{"compound": "Na2BaSrSb2", "space_group": "P-4m2", "method": "PBEsol", "frequency of the lowest Γ-point optical mode (negative values denote imaginary frequencies) [cm^-1]": 54.15, "average ε_∞": 6.983, "long-wavelength refractive index n_∞ averaged over polarisation directions": 2.643}
{"compound": "LaZn3Al", "space_group": "I4mm", "method": "r2SCAN", "average DOS within approximately ±0.2 eV of the Fermi level [states/eV per atom]": 0.399, "direction-averaged Drude plasma frequency [eV]": 5.302, "intraband plasma frequency ω_p (E ∥ ab) [eV]": 5.208, "c-axis unscreened plasma energy [eV]": 5.484, "ρ_0λ averaged over transport directions [10⁻¹⁶ Ω m²]": 13.45, "in-plane ρ_0 × λ (⊥ c) [10⁻¹⁶ Ω m²]": 13.78}
{"compound": "CsKRb3F5", "space_group": "Cm", "method": "LDA", "remark": "doubtful: it includes the strain energy of another functional's geometry", "ΔE_f [eV/atom]": -2.86}
{"compound": "Ir2CuMg", "space_group": "Cmm2", "method": "HSE06", "average DOS within approximately ±0.4 eV of the Fermi level [states/eV per atom]": 0.513}
{"compound": "Al4As3Sb", "space_group": "R3m", "method": "LDA", "remark": "without LO-TO splitting", "maximum zone-center phonon frequency (no LO-TO splitting) [cm^-1]": 383}
{"compound": "B2Al4N5As", "space_group": "P3m1", "method": "r2SCAN", "cell volume per atom [Å³/atom]": 10.7}
{"compound": "Mn2CoIn", "space_group": "F-43m", "method": "CHGNet 0.3.0 (machine-learned potential)", "remark": "not the ground state", "cell volume per atom [Å³/atom]": 14.3}
{"compound": "BaIrNiCu", "space_group": "R3m", "system": "under biaxial strain of +1.6% in the (0001) plane", "method": "HISS", "cell volume per atom [Å³/atom]": 21.3}
{"compound": "In3Ga3AlP7", "space_group": "R3m", "method": "PBEsol", "ΔE_f [eV/atom]": -0.32}
{"compound": "PNSe", "space_group": "P32", "method": "LDA", "frequency of the lowest Γ-point optical mode (negative values denote imaginary frequencies) [cm^-1]": 68.03}
{"compound": "CdIr2Sn2", "space_group": "P-3m1", "method": "HISS", "frequency of the lowest Γ-point optical mode (negative values denote imaginary frequencies) [cm^-1]": 82.79}
{"compound": "WPt3Zn2", "space_group": "P4/mmm", "method": "PET-OMat-S (machine-learned potential)", "frequency of the lowest Γ-point optical mode (negative values denote imaginary frequencies) [cm^-1]": 47.23}